Computed values

With HSE06 on r²SCAN+rVV10 geometries, we obtain for a 5-layer stack of WSe2 in AbA BcB CbC AcA CaC stacking (site order: bottom to top, uppercase = anion) (remark: not checked against measurements) a valence-band maximum (VBM) at Γ vs. vacuum above the slab of -5.211 eV, a layer 1 contribution to the VBM (layers counted from the bottom) of 6 %, a layer 2 contribution to the VBM (layers counted from the bottom) of 31 %, a layer 3 contribution to the VBM (layers counted from the bottom) of 40 %, a layer 4 contribution to the VBM (layers counted from the bottom) of 20 % and a layer 5 contribution to the VBM (layers counted from the bottom) of 3 %. Calculations on a 5-layer stack of MoS2 in AbA BcB CaC AbA CaC stacking (site order: bottom to top, uppercase = anion) with rev-vdW-DF2 with spin-orbit coupling (remark: not checked against measurements) yield a valence-band maximum (VBM) at Γ vs. vacuum above the slab of -5.511 eV, a layer 1 contribution to the VBM (layers counted from the bottom) of 1 %, a layer 2 contribution to the VBM (layers counted from the bottom) of 10 %, a layer 3 contribution to the VBM (layers counted from the bottom) of 34 %, a layer 4 contribution to the VBM (layers counted from the bottom) of 44 % and a layer 5 contribution to the VBM (layers counted from the bottom) of 11 %.